Computed values

Compound	Symmetry	Functional	Result
Ta4SnB3	P63/mmc	DFT (r2SCAN)	occupation n_5d per Ta atom 3.9; barycentre of the filled part of the Ta 5d band referenced to the Fermi energy -3.33 eV; occupation n_5s per Sn atom 1.4; barycentre of the filled part of the Sn 5s band referenced to the Fermi energy -8.22 eV; occupation n_5p per Sn atom 2.7; barycentre of the filled part of the Sn 5p band referenced to the Fermi energy -3.93 eV
Co2Mn3Cr(PO4)6	P1, no. 1	r²SCAN+U	occupation n_3d per Co atom 7.1; band center ε_3d − E_VBM of occupied Co states -3.23 eV; occupation n_3d per Mn atom 4.8; band center ε_3d − E_VBM of occupied Mn states -4.79 eV; occupation n_3d per Cr atom 4.0; band center ε_3d − E_VBM of occupied Cr states -2.46 eV
RhAu2Zn8	C2/m, no. 12	DFT (r2SCAN)	occupation n_4d per Rh atom 8.9; barycentre of the filled part of the Rh 4d band referenced to the Fermi energy -2.34 eV; occupation n_5d per Au atom 9.8; barycentre of the filled part of the Au 5d band referenced to the Fermi energy -5.24 eV; occupation n_3d per Zn atom 10; barycentre of the filled part of the Zn 3d band referenced to the Fermi energy -7.62 eV
holmium orthoarsenate (HoAsO4)	I41/amd, no. 141	DFT (r2SCAN)	occupation n_2p per O atom 4.9; band center ε_2p − E_VBM of occupied O states -2.00 eV
PrCoGe2	Cmcm, no. 63	DFT (r2SCAN)	occupation n_5d per Pr atom 2.3; barycentre of the filled part of the Pr 5d band referenced to the Fermi energy -2.61 eV; occupation n_3d per Co atom 8.0; barycentre of the filled part of the Co 3d band referenced to the Fermi energy -1.61 eV; occupation n_4s per Ge atom 1.4; barycentre of the filled part of the Ge 4s band referenced to the Fermi energy -8.85 eV
Tl2CuCl3F	Immm, no. 71	r²SCAN+U	occupation n_3p per Cl atom 5.5; band center ε_3p − E_VBM of occupied Cl states -2.03 eV; occupation n_2p per F atom 5.7; band center ε_2p − E_VBM of occupied F states -3.62 eV
AuIn2S	R-3m	DFT (r2SCAN)	occupation n_5d per Au atom 9.6; barycentre of the filled part of the Au 5d band referenced to the Fermi energy -4.72 eV; occupation n_5s per In atom 1.3; barycentre of the filled part of the In 5s band referenced to the Fermi energy -5.00 eV; occupation n_5p per In atom 1.6; occupation n_3p per S atom 4.6
Ba2RhIr	Amm2, no. 38	DFT (r2SCAN)	occupation n_5p per Ba atom 6.0; barycentre of the filled part of the Ba 5p band referenced to the Fermi energy -13.72 eV; occupation n_4d per Rh atom 8.6; barycentre of the filled part of the Rh 4d band referenced to the Fermi energy -2.26 eV; occupation n_5d per Ir atom 8.4; barycentre of the filled part of the Ir 5d band referenced to the Fermi energy -2.21 eV
LaYNiIr	Amm2	DFT (r2SCAN)	occupation n_5d per La atom 2.3; barycentre of the filled part of the La 5d band referenced to the Fermi energy -2.36 eV; occupation n_4f per La atom 0.2; barycentre of the filled part of the La 4f band referenced to the Fermi energy -1.75 eV; occupation n_4d per Y atom 1.9; barycentre of the filled part of the Y 4d band referenced to the Fermi energy -2.42 eV
MgNi4Bi	F-43m	DFT (r2SCAN)	occupation n_3d per Ni atom 8.9; barycentre of the filled part of the Ni 3d band referenced to the Fermi energy -1.73 eV; occupation n_6s per Bi atom 1.8; barycentre of the filled part of the Bi 6s band referenced to the Fermi energy -11.68 eV; occupation n_6p per Bi atom 3.6; barycentre of the filled part of the Bi 6p band referenced to the Fermi energy -4.73 eV
Li3EuMnN3	R-3	DFT (r2SCAN)	occupation n_2p per N atom 4.3; band center ε_2p − E_VBM of occupied N states -3.82 eV
VW3B4	Pmm2	DFT (r2SCAN)	occupation n_3d per V atom 3.9; barycentre of the filled part of the V 3d band referenced to the Fermi energy -2.86 eV; occupation n_5d per W atom 4.9; barycentre of the filled part of the W 5d band referenced to the Fermi energy -4.29 eV; occupation n_2p per B atom 2.6; barycentre of the filled part of the B 2p band referenced to the Fermi energy -5.87 eV
La4AgGa	P4/mcc	DFT (r2SCAN)	occupation n_5d per La atom 2.3; barycentre of the filled part of the La 5d band referenced to the Fermi energy -0.93 eV; occupation n_4f per La atom 0.1; barycentre of the filled part of the La 4f band referenced to the Fermi energy -0.65 eV; occupation n_4d per Ag atom 9.8; barycentre of the filled part of the Ag 4d band referenced to the Fermi energy -5.06 eV
Tl2BaThI8	P2/m, no. 10	r²SCAN+rVV10	occupation n_5f per Th atom 0.6; band center ε_5f − E_VBM of occupied Th states -1.43 eV; occupation n_5p per I atom 5.3; band center ε_5p − E_VBM of occupied I states -1.63 eV
NaAmTiO4	P21/m, no. 11	DFT (r2SCAN)	occupation n_6d per Am atom 1.2; barycentre of the filled part of the Am 6d band referenced to the Fermi energy -4.47 eV; occupation n_5f per Am atom 6.2; barycentre of the filled part of the Am 5f band referenced to the Fermi energy -0.98 eV; occupation n_3d per Ti atom 2.0; barycentre of the filled part of the Ti 3d band referenced to the Fermi energy -5.22 eV
Ca4AlTi3Si4O19F	P-1, no. 2	DFT (r2SCAN)	occupation n_3p per Al atom 0.6; band center ε_3p − E_VBM of occupied Al states -4.80 eV; occupation n_3d per Ti atom 1.9; band center ε_3d − E_VBM of occupied Ti states -3.02 eV; occupation n_3p per Si atom 0.9; band center ε_3p − E_VBM of occupied Si states -3.96 eV
C9H14O3	P-1, no. 2	r²SCAN+rVV10	occupation n_2p per C atom 2.9; band center ε_2p − E_VBM of occupied C states -4.94 eV; occupation n_1s per H atom 0.6; band center ε_1s − E_VBM of occupied H states -5.64 eV; occupation n_2p per O atom 4.7; band center ε_2p − E_VBM of occupied O states -5.01 eV
SrAg8Te6	R-3, no. 148	r²SCAN+rVV10	occupation n_4d per Ag atom 9.9; barycentre of the filled part of the Ag 4d band referenced to the Fermi energy -4.18 eV; occupation n_5s per Te atom 1.9; barycentre of the filled part of the Te 5s band referenced to the Fermi energy -10.91 eV; occupation n_5p per Te atom 4.7; barycentre of the filled part of the Te 5p band referenced to the Fermi energy -2.20 eV
YAgSiS4	P21/m	DFT (r2SCAN)	occupation n_4d per Ag atom 9.9; band center ε_4d − E_VBM of occupied Ag states -2.95 eV; occupation n_4d per Y atom 1.7; occupation n_3p per Si atom 2.2; occupation n_3p per S atom 4.7; band center ε_3p − E_VBM of occupied S states -2.56 eV
SrPd2Sn2	C2/m, no. 12	DFT (r2SCAN)	occupation n_4d per Pd atom 9.4; barycentre of the filled part of the Pd 4d band referenced to the Fermi energy -3.19 eV; occupation n_5s per Sn atom 1.5; barycentre of the filled part of the Sn 5s band referenced to the Fermi energy -7.49 eV; occupation n_5p per Sn atom 2.9; barycentre of the filled part of the Sn 5p band referenced to the Fermi energy -2.76 eV
Sc3AgGa2	P4/mmm	DFT (r2SCAN)	occupation n_3d per Sc atom 1.9; barycentre of the filled part of the Sc 3d band referenced to the Fermi energy -1.91 eV; occupation n_4d per Ag atom 9.7; barycentre of the filled part of the Ag 4d band referenced to the Fermi energy -5.32 eV; occupation n_4s per Ga atom 1.2; barycentre of the filled part of the Ga 4s band referenced to the Fermi energy -6.72 eV
TiMnCu4Al2	P4/mmm, no. 123	DFT (r2SCAN)	occupation n_3d per Ti atom 3.1; barycentre of the filled part of the Ti 3d band referenced to the Fermi energy -2.11 eV; occupation n_3d per Mn atom 5.6; barycentre of the filled part of the Mn 3d band referenced to the Fermi energy -3.17 eV; occupation n_3d per Cu atom 9.7; barycentre of the filled part of the Cu 3d band referenced to the Fermi energy -3.78 eV
WMoTeSe2S	P3m1	r²SCAN+rVV10	occupation n_5d per W atom 5.1; barycentre of the filled part of the W 5d band referenced to the Fermi energy -2.95 eV; occupation n_4d per Mo atom 5.1; barycentre of the filled part of the Mo 4d band referenced to the Fermi energy -3.64 eV; occupation n_5s per Te atom 1.8; barycentre of the filled part of the Te 5s band referenced to the Fermi energy -11.46 eV
La2Zn5Al	Cmcm	DFT (r2SCAN)	occupation n_3p per Al atom 2.8; barycentre of the filled part of the Al 3p band referenced to the Fermi energy -1.58 eV
Dy4O4(BO3)Cl	P21/c, no. 14	DFT (r2SCAN)	occupation n_3p per Cl atom 5.5; band center ε_3p − E_VBM of occupied Cl states -2.06 eV
W2Rh4Pt3	C2/m, no. 12	DFT (r2SCAN)	occupation n_5d per W atom 4.8; barycentre of the filled part of the W 5d band referenced to the Fermi energy -3.55 eV; occupation n_4d per Rh atom 8.2; barycentre of the filled part of the Rh 4d band referenced to the Fermi energy -2.96 eV; occupation n_5d per Pt atom 8.8; barycentre of the filled part of the Pt 5d band referenced to the Fermi energy -4.15 eV
Ir2InAl	P4/mmm	DFT (r2SCAN)	occupation n_5d per Ir atom 8.2; barycentre of the filled part of the Ir 5d band referenced to the Fermi energy -2.91 eV; occupation n_5s per In atom 0.9; barycentre of the filled part of the In 5s band referenced to the Fermi energy -7.32 eV; occupation n_5p per In atom 2.1; barycentre of the filled part of the In 5p band referenced to the Fermi energy -4.68 eV
Ca3CuAg2	Pnma	DFT (r2SCAN)	occupation n_3d per Cu atom 9.9; barycentre of the filled part of the Cu 3d band referenced to the Fermi energy -2.91 eV; occupation n_4d per Ag atom 9.9; barycentre of the filled part of the Ag 4d band referenced to the Fermi energy -5.17 eV
C8H6N2O5W	P-1, no. 2	r²SCAN+rVV10	occupation n_5d per W atom 5.1; band center ε_5d − E_VBM of occupied W states -2.12 eV; occupation n_2p per C atom 2.4; band center ε_2p − E_VBM of occupied C states -5.57 eV; occupation n_2p per O atom 4.4; band center ε_2p − E_VBM of occupied O states -6.34 eV
LaTi11O20	P-1, no. 2	r²SCAN+U	occupation n_5d per La atom 1.0; band center ε_5d − E_VBM of occupied La states -5.57 eV; occupation n_4f per La atom 0.2; band center ε_4f − E_VBM of occupied La states -4.58 eV; occupation n_3d per Ti atom 2.0; band center ε_3d − E_VBM of occupied Ti states -4.46 eV
Tb2Te4O11	C2/c, no. 15	DFT (r2SCAN)	occupation n_5d per Tb atom 1.2; band center ε_5d − E_VBM of occupied Tb states -3.34 eV; occupation n_5s per Te atom 1.3; band center ε_5s − E_VBM of occupied Te states -8.07 eV; occupation n_5p per Te atom 1.9; band center ε_5p − E_VBM of occupied Te states -4.28 eV
BaPtBi2	Cmcm, no. 63	r²SCAN+rVV10	occupation n_5p per Ba atom 6.0; barycentre of the filled part of the Ba 5p band referenced to the Fermi energy -14.11 eV; occupation n_5d per Pt atom 9.2; barycentre of the filled part of the Pt 5d band referenced to the Fermi energy -3.33 eV; occupation n_6s per Bi atom 1.8; barycentre of the filled part of the Bi 6s band referenced to the Fermi energy -11.19 eV